| Crystal | Symmetry | System | Functional | Remark | Result |
|---|---|---|---|---|---|
| Al₂Gd₄O₉ | P2₁/c | - | DFT (r2SCAN) | the magnetic order is undecided | magnetic moment 0.00 μB/atom |
| InCrNbO7 | P-3 | - | DD-r²SCANH with spin-orbit coupling | - | excess of the least direct gap over the band gap by DD-r2SCANH 0.01 eV |
| Zr₈Lu₃SrN₁₂ | P2/m | - | DFT (r2SCAN) | - | formation energy -1.90 eV/atom |
| Sc₁₀K₃S₁₅ | C2/m | - | DFT (r2SCAN) | - | density 2.75 g/cm³; energy above competing phases 24 meV/atom; cohesive energy 5.23 eV/atom; states at Fermi level 0.29 per eV per atom |
| IrGa₃Mg₂O₈ | R3̄m | - | DFT (r2SCAN) | - | formation energy -2.11 eV/atom |
| TlDySe2 | R-3m | interstitial H | r²SCAN+rVV10, against HSE06's band edges | 4f levels left out | defect's donor level, below the conduction-band bottom 1.45 eV; defect's acceptor level, above the valence-band top 0.25 eV; defect's deepest level, from the nearer band edge 0.25 eV |
| MgBe2F6 | C2/c | - | HSEsol | - | formation energy -3.48 eV/atom |
| YFeSb2O6 | P-31c | - | r²SCAN+U | - | volume 17.3 Å³/atom |
| Au₂₁Ag₁₂Pt₂Pd (010) surface | Pmmm | - | RPBE | - | surface energy 0.73 J/m2 |
| Zn5Al18O32 | R3m | - | hybrid DFT (HSE06) | - | computed least direct gap 5.14 eV; density 4.27 g/cm³; energy above competing phases 21 meV/atom |
| GaNdSrO₄ | Aem2 | - | DFT (r2SCAN) | - | formation energy -2.96 eV/atom |
| Zn₃NiMo₆N₂ | P2₁ | compare: mixture | LDA against the same mixture relaxed again | - | energy in LDA above the mixture of its competing phases -3 meV per atom |